First-principles data

PET-OMat-S (machine-learned potential) gives Hf2ZrCN2 in Imm2 a compression modulus of 238 GPa.
EAM (force field) predicts that Fe2 Ni1 Pt1 in Cmmm has a compression modulus of 172 GPa.
PET-OMAD-S (machine-learned potential) predicts that Ga1 Sb1 in F-43m (at the lattice parameters of InSb) has a compression modulus of 23 GPa. Measurements on unstrained Ga1 Sb1 (zincblende, F-43m) find a bulk modulus of 57 GPa.
DFT (PBEsol) gives C1 Cr1 Hf1 N1 in P4/mmm a compression modulus of 252 GPa.
MACE-MPA-0 (machine-learned potential) gives Ga1 In1 P2 in R3m (at the lattice parameters of InGaAs2) a compression modulus of 41 GPa.
GFN1-xTB (tight binding) predicts that Al1 In3 N4 in R3m (at the lattice parameters of In3GaN4) has a compression modulus of 80 GPa.
PET-OMat-S (machine-learned potential) predicts that As6 Ga1 In7 Sb2 in Pm has a compression modulus of 45 GPa.
DFT (PBE) predicts that fcc Co has a compression modulus of 216 GPa. In the lab, Co (Fm-3m) shows a bulk modulus of 187 GPa (fcc).
r2SCAN meta-GGA predicts that InW3 in Fm-3m has a compression modulus of 257 GPa.
DFT (PBEsol) gives Nb1 Ta1 W2 in F-43m a compression modulus of 259 GPa.
SevenNet-0+D3(BJ) (machine-learned potential) predicts that Mg1 O6 Si2 Zn1 in R3 has a compression modulus of 172 GPa.
MACE-MPA-0 (machine-learned potential) predicts that In3 N6 Sc2 Y1 in Cm has a compression modulus of 159 GPa.
PET-MAD-S 1.6 (machine-learned potential) predicts that Ta1 W3 in P2/m has a compression modulus of 211 GPa.
DFT (PBE) gives cubic ReO3 a compression modulus of 243 GPa. Experiment gives it a bulk modulus of 195.3 GPa (cubic, 293 K, adiabatic, Hill average from single-crystal elastic constants, resonance).
MACE-MPA-0+D3(BJ) (machine-learned potential) gives O4 Sn3 Zn1 in Pmm2 a compression modulus of 42 GPa.
DFT (PBEsol) predicts that In4 S3 Se1 in Pm has a compression modulus of 33 GPa.